{"compound": "(110)-oriented Sr₂Cu₃ surface", "space_group": "Cmcm, no. 63", "system": "outermost layer Sr, subsurface Sr and Cu", "method": "r²SCAN", "work function [eV]": 2.72}
{"compound": "(100)-oriented TiTa₃C₄ surface", "space_group": "Pm3̄m, no. 221", "system": "outermost layer Ta₂C₂, subsurface TiTaC₂", "method": "r²SCAN", "work function [eV]": 3.53}
{"compound": "(001)-oriented Pd₇Se₂ surface", "space_group": "P2₁/c, no. 14", "system": "outermost layer half a plane of Pd, subsurface Pd and Se", "method": "r²SCAN", "work function [eV]": 5.02}
{"compound": "LaAl", "space_group": "Cmcm", "system": "(001) surface, ending in La2Al over Al", "method": "r²SCAN", "work function [eV]": 2.99}
{"compound": "LaPdAuGe2", "space_group": "P4/nmm", "system": "(001) surface, ending in La over Ge", "method": "r²SCAN", "work function [eV]": 2.33}
{"compound": "(101)-oriented Ca₂PdZn₂ surface", "space_group": "Immm, no. 71", "system": "outermost layer 2 Zn, subsurface Ca", "method": "r²SCAN", "work function [eV]": 4.00}
{"compound": "(311)-oriented cubic Laves phase YbRh₂ surface", "system": "outermost layer half a plane of Rh, subsurface Yb", "method": "r²SCAN", "work function [eV]": 3.77}
{"compound": "(110)-oriented marcasite-type ruthenium diantimonide surface", "space_group": "Pnnm, no. 58", "system": "outermost layer Sb, subsurface Sb and 2 Ru", "method": "r²SCAN", "work function [eV]": 4.27}
{"compound": "(011)-oriented Sr₁₀Al₄Si₆O surface", "space_group": "Immm, no. 71", "system": "outermost layer half a plane of SrO, subsurface Si", "method": "r²SCAN", "work function [eV]": 2.90}
{"compound": "(0001)-oriented TiMoC₂ surface", "space_group": "R3̄m, no. 166", "system": "outermost layer half a plane of Ti, subsurface C", "method": "r²SCAN", "work function [eV]": 2.87}
{"compound": "(111)-oriented ScRhTe surface", "space_group": "F4̄3m, no. 216", "system": "outermost layer half a plane of Te, subsurface Rh", "method": "r²SCAN", "work function [eV]": 4.86}
{"compound": "Hf3TiN4", "space_group": "R-3m", "system": "(0001) surface, ending in half a plane of Hf over N, Hf and N", "method": "r²SCAN", "work function [eV]": 4.21}